La2Pt3AgSn4 (P-4m2), Ge(Sn) (site 2 of 3), sublattice concentration 1/16 by MS-PBEl => DOS near EF (about ±0.4 eV) 0.443 states/eV per atom
K3ZrTa2O9 (P-3m1) by hybrid DFT (HSE06) => DOS near EF (about ±0.4 eV) 0.345 states/eV per atom
MnPt14Pd (P4/mmm) by hybrid DFT (HSE06) => DOS near EF (about ±0.4 eV) 0.684 states/eV per atom, spin polarization near the Fermi level -29.36 %, maximum local spin moment 4.307 μB
D024 TiPt3 (P63/mmc), Rh substituting for Ti (site 2 of 2), 1 in 12 by DFT (r2SCAN) => DOS near EF (about ±0.4 eV) 0.588 states/eV per atom, spin polarization near the Fermi level -12.90 %
ScCuGe (P31m), Al(Ge) (next to 3 Cu and 6 Sc), sublattice concentration 1/9 by DFT (r2SCAN) => DOS near EF (about ±0.4 eV) 0.275 states/eV per atom
TiSe (titanium(II) selenide) (P-6m2), Te(Se), sublattice concentration 1/18 by DFT (r2SCAN) => DOS near EF (about ±0.4 eV) 0.336 states/eV per atom
Ba4Se2IBr (P2/m), neutral H(i), supercell of 32 atoms by DFT-PBEsol => DOS near EF (about ±0.4 eV) 0.412 states/eV per atom
RuNiCu (P3m1), Ir(Ru), sublattice concentration 1/9 by DFT-PBEsol => DOS near EF (about ±0.4 eV) 1.194 states/eV per atom
Si4CSn3 (Pmm2) by DFT (LDA) => DOS near EF (about ±0.4 eV) 0.183 states/eV per atom
Heusler MnCo2Sn, Ge(Co), Ge doping level: 6.25% by DFT-PBEsol => DOS near EF (about ±0.4 eV) 0.449 states/eV per atom, spin polarization near the Fermi level 27.41 %, M_tot per cell 40.95 μB, maximum local spin moment 3.240 μB
SbSe (Cm) by rev-vdW-DF2 => DOS near EF (about ±0.4 eV) 0.171 states/eV per atom
V2W (I4/mmm), neutral O(i), supercell of 27 atoms by DFT (LDA) => DOS near EF (about ±0.4 eV) 0.942 states/eV per atom
Zr5NbAu2 (P-4m2) by DFT (r2SCAN) => DOS near EF (about ±0.4 eV) 0.829 states/eV per atom, alloy formation enthalpy from the Pm-3n parent compounds Nb3Au and Zr3Au -4.756 meV/atom
ZrAuIn (P6_3mc), Hf(Zr), sublattice concentration 1/12 by hybrid DFT (HSE06) => DOS near EF (about ±0.4 eV) 0.228 states/eV per atom
ZrRuPdGa (I-4m2), neutral Ru(Pd), supercell of 32 atoms by SCAN+rVV10 => DOS near EF (about ±0.4 eV) 0.342 states/eV per atom
Mg2Ni10As3P (C2) by DFT (r2SCAN) => DOS near EF (about ±0.4 eV) 0.588 states/eV per atom, alloy formation enthalpy from the Immm parent compounds MgNi5P2 and MgNi5As2 3.033 meV/atom
Hf2CoNiSi2Ge2 (Pm) by DFT-PBEsol => DOS near EF (about ±0.4 eV) 0.409 states/eV per atom, alloy formation enthalpy from the Pm parent compounds Hf2CoNiSi4 and Hf2CoNiGe4 12.34 meV/atom
CePd2Al2 (Cmme) by PBEsol+D3(BJ) => DOS near EF (about ±0.4 eV) 2.022 states/eV per atom, spin polarization near the Fermi level 39.72 %, maximum local spin moment 0.578 μB
Ti4NbAl5 (Cm), Pb(Al) (next to 6 Al, 2 Nb and 4 Ti), sublattice concentration 1/15 by hybrid DFT (HSE06) => DOS near EF (about ±0.4 eV) 0.467 states/eV per atom
Mg2YPd5 (I4/mmm), Cd substituting for Mg, 1 in 8 by DFT-PBEsol => DOS near EF (about ±0.4 eV) 0.344 states/eV per atom
Ti3Pd5 (P4/mmm), Be(Pd) (next to 2 Pd and 8 Ti), Be doping level: 10% by HSE12s => DOS near EF (about ±0.4 eV) 0.502 states/eV per atom
Ca6Zn5Sn (Immm), neutral Ca vacancy (next to 6 Ca, 2 Sn and 6 Zn), 24-atom cell by hybrid DFT (HSE06) => DOS near EF (about ±0.4 eV) 0.460 states/eV per atom
Nb3Co3GeSi2 (P-6), Ga(Si) (next to 3 Co and 6 Nb), Ga doping level: 25% by DFT-PBEsol (remark: doubtful: the average over energy may be far from the value at the Fermi level itself, and can even change the other way) => DOS near EF (about ±0.4 eV) 0.846 states/eV per atom, spin polarization near the Fermi level -2.24 %
NiAs-type SnCu (P6_3/mmc) by r2SCAN-L => DOS near EF (about ±0.4 eV) 0.336 states/eV per atom
Ca3GaN (Pm-3m), O(N), sublattice concentration 1/7 by r2SCAN+D3(BJ) (remark: doubtful: the average over energy may be far from the value at the Fermi level itself, and can even change the other way) => DOS near EF (about ±0.4 eV) 0.620 states/eV per atom
PdNiCuSn (Pmmm) by r2SCAN+rVV10 => DOS near EF (about ±0.4 eV) 0.416 states/eV per atom
TaZn7 (Fm-3m), In substituting for Zn (next to 12 Zn), 1 in 28 by DFT (r2SCAN) => DOS near EF (about ±0.4 eV) 0.295 states/eV per atom
Ru5CoAl6 (P4/mmm), neutral V(Ru) (site 3 of 3), supercell of 24 atoms by MS0 => DOS near EF (about ±0.4 eV) 0.623 states/eV per atom
Ag2In (P-62m), Cd(In) (site 1 of 2), Cd doping level: 16.7% by DFT-PBEsol (remark: doubtful: the k-mesh, or the interpolation on it, may be too coarse) => DOS near EF (about ±0.4 eV) 0.220 states/eV per atom
Fe3Al (triiron aluminide) (Fm-3m), neutral Al(Fe) (next to 8 Fe), supercell of 32 atoms by DFT-PBEsol => DOS near EF (about ±0.4 eV) 1.111 states/eV per atom, spin polarization near the Fermi level -21.67 %, M_tot per cell 41.69 μB, maximum local spin moment 2.376 μB
Nb4W2C5 (C2), substitutional vanadium impurity at the W site, V doping level: 25% by hybrid DFT (HSE06) => DOS near EF (about ±0.4 eV) 0.316 states/eV per atom
LaAu3In4 (P4/mmm), neutral V(In), supercell of 32 atoms by hybrid DFT (HSE06) => DOS near EF (about ±0.4 eV) 0.389 states/eV per atom